Calculated properties

Compound, Case, Functional, Remark, Result
amorphous In-Zn oxide (In:Zn = 1:1), "O atom (bonded to 4 In; 3.10 Å from the defect) at an O vacancy (charge +2; the missing O was bonded to 4 In; nearest metals In at 2.3 Å, In at 2.3 Å, In at 2.3 Å, In at 2.5 Å and In at 3.3 Å)", LAK on r²SCAN geometries, such values missed their lab check; a learned potential made the glass; the structure isn't a minimum in HSE06; includes a lasting rearrangement of the glass, ¹⁷O quadrupolar coupling constant C_Q -1.20 MHz
"amorphous mixed oxide of indium, gallium and zinc in the atomic proportions 1:4:1", "O atom (bonded to 3 Ga at 1.83 to 1.97 Å), sample 2, generated by quenching, no defect introduced", r2SCAN, such values missed their lab check; a learned potential made the glass, ¹⁷O quadrupolar coupling constant C_Q -4.72 MHz; quadrupolar asymmetry parameter ηQ 0.81
"amorphous mixed oxide of indium, gallium and zinc in the atomic proportions 1:3:6", "O atom (bonded to 2 Ga and 1 Zn; to 1 In, 2 Ga and 1 Zn without the defect; 2.98 Å from the defect) at interstitial H (charge -1; as a hydroxyl; nearest metals Ga at 2.3 Å, Zn at 2.4 Å, Zn at 2.5 Å, Zn at 2.6 Å and Zn at 2.6 Å)", HSE06 on r²SCAN geometries, "such values missed their lab check; a learned potential made the glass; metals trap two of the electrons, and in HSE06 such forms are almost never as stable as charge +1; includes a lasting rearrangement of the glass", ¹⁷O quadrupolar coupling constant C_Q 3.29 MHz
"amorphous mixed oxide of indium, gallium and zinc in the atomic proportions 2:3:1", "O atom (bonded to 2 In, 1 Ga and 1 Zn; 3.47 Å from the defect) at interstitial H (charge +1; as a hydroxyl; nearest metals Ga at 2.6 Å, In at 2.6 Å, Ga at 2.7 Å, In at 2.8 Å and In at 3.0 Å)", HSE06 on r²SCAN geometries, such values missed their lab check; a learned potential made the glass, ¹⁷O quadrupolar coupling constant C_Q -2.68 MHz
amorphous In-Ga-Zn oxide (In:Ga:Zn = 1:1:4), "O atom (bonded to 1 Ga and 2 Zn; 2.69 Å from the defect) at an O vacancy (charge 0; the missing O was bonded to 1 In and 3 Zn; nearest metals Zn at 1.5 Å, Zn at 1.7 Å, Zn at 1.8 Å, In at 2.3 Å and Zn at 3.3 Å)", HSE06 on r²SCAN geometries, such values missed their lab check; a learned potential made the glass, ¹⁷O quadrupolar coupling constant C_Q 5.22 MHz
a-InGaZnO4 (cooling rate 270 K/ps), "O atom (bonded to 3 Ga; 3.38 Å from the defect) at an O vacancy (charge 0; the missing O was bonded to 1 In, 1 Ga and 2 Zn; nearest metals Zn at 1.8 Å, Ga at 1.9 Å, In at 2.0 Å, Zn at 2.5 Å and Zn at 3.7 Å)", HSE06 on r²SCAN geometries, such values missed their lab check; a learned potential made the glass, ¹⁷O quadrupolar coupling constant C_Q 4.97 MHz
amorphous In-Ga mixed oxide with a molar In-to-Ga ratio of 1:1, "O atom (bonded to 2 In and 1 Ga at 1.84 to 2.19 Å), sample 1, generated by quenching, no defect introduced", HSE06 on r²SCAN geometries, such values missed their lab check; a learned potential made the glass, ¹⁷O quadrupolar coupling constant C_Q 3.96 MHz
"amorphous mixed oxide of indium, gallium and zinc in the atomic proportions 2:1:2", "O atom (bonded to 1 Ga and 3 Zn at 1.87 to 2.47 Å), sample 1, generated by quenching, no defect introduced", LAK on r²SCAN geometries, such values missed their lab check; a learned potential made the glass, ¹⁷O quadrupolar coupling constant C_Q 2.52 MHz